Crystal, Symmetry, Method, Total energy with respect to the Cmcm structure [meV/atom]
niobium silicide (NbSi), No. 221, RPA@r2SCAN, 408.6